First-principles data

At the LAK on r2SCAN geometries level, an In atom (bonded to 5 O; to 6 O without the defect; 2.30 Å from the defect) at an O vacancy (charge 0; the missing O was bonded to 1 In and 2 Ga; nearest metals Ga at 1.4 Å, Ga at 1.7 Å, In at 2.3 Å, Ga at 3.5 Å and Zn at 3.6 Å) in non-crystalline In–Ga–Zn oxide with [In]:[Ga]:[Zn] = 2:3:1 (remark: such values missed their lab check, which had only other elements; a learned potential made the glass) shows a quadrupole coupling C_Q of ¹¹⁵In of -201 MHz.
According to LAK on r2SCAN geometries, an In atom (bonded to 5 O at 2.11 to 2.25 Å) in low-density a-InGaZnO4 model with ρ = 5.24 g·cm⁻³ (quenched structure 2, no defects) (remark: such values missed their lab check, which had only other elements; a learned potential made the glass; the sign means little, as η is near 1) has a quadrupole coupling C_Q of ¹¹⁵In of 231 MHz.
According to r²SCAN, an In atom (bonded to 7 O; to 6 O without the defect; 3.34 Å from the defect) at an O vacancy holding two H (charge 0; as two H on metals; the missing O was bonded to 4 In; nearest metals In at 2.1 Å, In at 2.4 Å, In at 2.7 Å, In at 2.8 Å and In at 3.5 Å) in In2O3 (amorphous) (remark: such values missed their lab check, which had only other elements; a learned potential made the glass; includes a lasting rearrangement of the glass) has a quadrupole coupling C_Q of ¹¹⁵In of -233 MHz and a field-gradient asymmetry η of 0.87.
According to r²SCAN, an In atom (with a share of the trapped electrons; neighbours O at 2.13, 2.18, 2.22 and 2.25 Å; nearest metal Ga at 2.86 Å; 1.76 Å from the defect) at an O vacancy (charge 0; the missing O was bonded to 1 In, 1 Ga and 1 Zn; nearest metals Ga at 1.4 Å, In at 1.8 Å, Zn at 2.4 Å, Zn at 3.2 Å and Zn at 3.3 Å) in non-crystalline In–Ga–Zn oxide with [In]:[Ga]:[Zn] = 1:1:2 (remark: such values missed their lab check, which had only other elements; a learned potential made the glass) has a quadrupole coupling C_Q of ¹¹⁵In of 333 MHz and a field-gradient asymmetry η of 0.22.
According to r²SCAN, an In atom (bonded to 4 O and 1 H; to 5 O without the defect; 1.89 Å from the defect) at an O vacancy holding one H (charge -1; as H on metal; the missing O was bonded to 3 In and 1 Ga; nearest metals Ga at 1.6 Å, In at 2.2 Å, In at 2.4 Å, In at 2.5 Å and Ga at 3.4 Å) in non-crystalline In–Ga–Zn oxide with [In]:[Ga]:[Zn] = 2:1:2 (remark: such values missed their lab check, which had only other elements; a learned potential made the glass; the structure isn't a minimum in HSE06; it may ionize in a larger cell; metals trap two of the electrons, and in HSE06 such forms are almost never as stable as charge +1) has a quadrupole coupling C_Q of ¹¹⁵In of 184 MHz and a field-gradient asymmetry η of 0.81.
According to HSE06 on r2SCAN geometries, an In atom (bonded to 6 O; 2.99 Å from the defect) at an O vacancy holding two H (charge +2; as one H on metal and a hydroxyl; the missing O was bonded to 1 In, 1 Ga and 2 Zn; nearest metals In at 1.8 Å, Zn at 2.0 Å, Zn at 2.2 Å, Ga at 2.4 Å and Zn at 3.6 Å) in amorphous In-Ga-Zn oxide (In:Ga:Zn = 2:1:1) (remark: such values missed their lab check, which had only other elements; a learned potential made the glass) has a quadrupole coupling C_Q of ¹¹⁵In of 154 MHz.
At the HSE06 on r2SCAN geometries level, an In atom (bonded to 6 O; to 5 O without the defect; 2.84 Å from the defect) at an O vacancy holding one H (charge -1; as H on metal; the missing O was bonded to 4 In; nearest metals In at 1.8 Å, In at 2.0 Å, In at 2.6 Å, In at 2.8 Å and In at 3.4 Å) in non-crystalline In–Ga–Zn oxide with [In]:[Ga]:[Zn] = 4:1:1 (remark: such values missed their lab check, which had only other elements; a learned potential made the glass; it may ionize in a larger cell; metals trap two of the electrons, and in HSE06 such forms are almost never as stable as charge +1) shows a quadrupole coupling C_Q of ¹¹⁵In of 314 MHz.
At the LAK on r2SCAN geometries level, an In atom (bonded to 5 O; 2.80 Å from the defect) at interstitial H (charge -1; as a hydroxyl; nearest metals In at 2.6 Å, Ga at 2.6 Å, In at 2.8 Å, In at 2.8 Å and In at 3.1 Å) in a-InGaO (In:Ga = 3:1) (remark: such values missed their lab check, which had only other elements; a learned potential made the glass; it may ionize in a larger cell; metals trap two of the electrons, and in HSE06 such forms are almost never as stable as charge +1; includes a lasting rearrangement of the glass) shows a quadrupole coupling C_Q of ¹¹⁵In of -59 MHz.
At the LAK on r2SCAN geometries level, an In atom (bonded to 5 O at 2.02 to 2.25 Å) in non-crystalline In–Ga–Zn oxide with [In]:[Ga]:[Zn] = 4:2:3 (quenched structure 3, no defects) (remark: such values missed their lab check, which had only other elements; a learned potential made the glass) shows a quadrupole coupling C_Q of ¹¹⁵In of 206 MHz.
At the r²SCAN level, an In atom (bonded to 5 O; 3.73 Å from the defect) at an O vacancy (charge +2; the missing O was bonded to 1 In and 3 Ga; nearest metals In at 2.0 Å, Ga at 2.2 Å, Ga at 2.4 Å, Ga at 2.8 Å and Ga at 3.3 Å) in a-InGaO (In:Ga = 1:5) (remark: such values missed their lab check, which had only other elements; a learned potential made the glass; includes a lasting rearrangement of the glass) shows a quadrupole coupling C_Q of ¹¹⁵In of 141 MHz and a field-gradient asymmetry η of 0.68.
According to HSE06 on r2SCAN geometries, an In atom (bonded to 5 O; 3.83 Å from the defect) at an O vacancy holding one H (charge +1; as H on metal; the missing O was bonded to 2 In and 1 Ga; nearest metals Ga at 2.0 Å, In at 2.4 Å, In at 2.7 Å, In at 3.1 Å and In at 3.3 Å) in non-crystalline In–Ga–Zn oxide with [In]:[Ga]:[Zn] = 10:1:1 (remark: such values missed their lab check, which had only other elements; a learned potential made the glass; the sign means little, as η is near 1) has a quadrupole coupling C_Q of ¹¹⁵In of -95 MHz.
At the r²SCAN level, an In atom (bonded to 5 O; 3.33 Å from the defect) at interstitial H (charge +1; as a hydroxyl; nearest metals Zn at 2.5 Å, Zn at 2.5 Å, In at 2.8 Å, In at 2.9 Å and In at 3.1 Å) in a-InZnO (In:Zn = 1:1) (remark: such values missed their lab check, which had only other elements; a learned potential made the glass) shows a quadrupole coupling C_Q of ¹¹⁵In of 173 MHz and a field-gradient asymmetry η of 0.41.
At the r²SCAN level, an In atom (with a share of the trapped electrons; neighbours O at 2.11, 2.24, 2.27 and 2.31 Å; nearest metal In at 2.85 Å; 1.9 Å from the defect) at an O vacancy (charge 0; the missing O was bonded to 4 In; nearest metals In at 1.9 Å, In at 2.0 Å, In at 2.6 Å, In at 2.6 Å and In at 3.6 Å) in non-crystalline In–Ga–Zn oxide with [In]:[Ga]:[Zn] = 3:1:1 (remark: such values missed their lab check, which had only other elements; a learned potential made the glass) shows a quadrupole coupling C_Q of ¹¹⁵In of 217 MHz and a field-gradient asymmetry η of 0.71.
According to r2SCAN with semicore states, an In atom (bonded to 6 O at 2.12 to 2.26 Å) in non-crystalline In–Ga–Zn oxide with [In]:[Ga]:[Zn] = 5:1:6 (quenched structure 2, no defects) (remark: such values missed their lab check, which had only other elements; a learned potential made the glass) has a quadrupole coupling C_Q of ¹¹⁵In of -139 MHz.
At the HSE06 on r2SCAN geometries level, an In atom (bonded to 5 O; 3.58 Å from the defect) at an O vacancy holding one H (charge -1; as H on metal; the missing O was bonded to 3 In; nearest metals In at 1.5 Å, In at 2.1 Å, In at 2.4 Å, Zn at 2.4 Å and In at 3.6 Å) in a-InZnO (In:Zn = 2:1) (remark: such values missed their lab check, which had only other elements; a learned potential made the glass; it may ionize in a larger cell; metals trap two of the electrons, and in HSE06 such forms are almost never as stable as charge +1; includes a lasting rearrangement of the glass) shows a quadrupole coupling C_Q of ¹¹⁵In of 336 MHz.
According to r2SCAN with semicore states, an In atom (bonded to 6 O at 2.10 to 2.31 Å) in amorphous In-Ga-Zn oxide (In:Ga:Zn = 2:2:1) (defect-free, quenched sample 4) (remark: such values missed their lab check, which had only other elements; a learned potential made the glass) has a quadrupole coupling C_Q of ¹¹⁵In of 165 MHz.
According to HSE06 on r2SCAN geometries, an In atom (bonded to 5 O at 2.06 to 2.31 Å) in non-crystalline In–Ga–Zn oxide with [In]:[Ga]:[Zn] = 5:1:3 (quenched structure 3, no defects) (remark: such values missed their lab check, which had only other elements; a learned potential made the glass) has a quadrupole coupling C_Q of ¹¹⁵In of 343 MHz.
According to HSE06 on r2SCAN geometries, an In atom (bonded to 6 O at 2.11 to 2.49 Å) in amorphous In-Ga-Zn oxide (In:Ga:Zn = 3:1:2) (defect-free, quenched sample 4) (remark: such values missed their lab check, which had only other elements; a learned potential made the glass) has a quadrupole coupling C_Q of ¹¹⁵In of -195 MHz.
According to r²SCAN, an In atom (bonded to 6 O; 3.38 Å from the defect) at an O vacancy holding two H (charge +2; as one H on metal and a hydroxyl; the missing O was bonded to 2 In, 1 Ga and 1 Zn; nearest metals Zn at 2.0 Å, Ga at 2.1 Å, In at 2.5 Å, In at 2.9 Å and Ga at 3.2 Å) in non-crystalline In–Ga–Zn oxide with [In]:[Ga]:[Zn] = 1:2:1 (remark: such values missed their lab check, which had only other elements; a learned potential made the glass; the sign means little, as η is near 1) has a quadrupole coupling C_Q of ¹¹⁵In of -155 MHz and a field-gradient asymmetry η of 0.93.
At the LAK on r2SCAN geometries level, an In atom (bonded to 4 O; 2.99 Å from the defect) at an O vacancy (charge 0; the missing O was bonded to 3 In and 1 Zn; nearest metals In at 1.8 Å, Zn at 2.4 Å, In at 2.6 Å, In at 2.7 Å and In at 3.0 Å) in a-InZnO (In:Zn = 5:1) (remark: such values missed their lab check, which had only other elements; a learned potential made the glass; it may ionize in a larger cell) shows a quadrupole coupling C_Q of ¹¹⁵In of 280 MHz.
According to LAK on r2SCAN geometries, an In atom (with a share of the trapped electrons; neighbours O at 2.11, 2.14 and 2.15 Å; nearest metal Zn at 2.59 Å; 2.41 Å from the defect) at interstitial H (charge -1; as a hydroxyl; nearest metals In at 2.4 Å, Zn at 2.5 Å, Zn at 2.6 Å, Zn at 2.8 Å and Zn at 2.9 Å) in a-InZnO (In:Zn = 1:3) (remark: such values missed their lab check, which had only other elements; a learned potential made the glass; it may ionize in a larger cell; metals trap two of the electrons, and in HSE06 such forms are almost never as stable as charge +1; includes a lasting rearrangement of the glass) has a quadrupole coupling C_Q of ¹¹⁵In of -367 MHz and a field-gradient asymmetry η of 0.06.
At the r²SCAN level, an In atom (bonded to 5 O and 1 H; to 5 O without the defect; 1.96 Å from the defect) at interstitial H (charge -1; as H on metal; nearest metals Zn at 1.6 Å, In at 2.0 Å, Zn at 2.3 Å, Zn at 2.8 Å and In at 3.3 Å) in a-InZnO (In:Zn = 1:2) (remark: such values missed their lab check, which had only other elements; a learned potential made the glass; usually not the lowest form at this charge) shows a quadrupole coupling C_Q of ¹¹⁵In of 156 MHz and a field-gradient asymmetry η of 0.55.
At the HSE06 on r2SCAN geometries level, an In atom (bonded to 6 O; 3.55 Å from the defect) at an O vacancy (charge 0; the missing O was bonded to 2 In and 1 Ga; nearest metals In at 1.5 Å, In at 1.8 Å, Ga at 1.9 Å, Ga at 3.5 Å and In at 3.6 Å) in amorphous In-Ga oxide (In:Ga = 2:1) (remark: such values missed their lab check, which had only other elements; a learned potential made the glass) shows a quadrupole coupling C_Q of ¹¹⁵In of -199 MHz.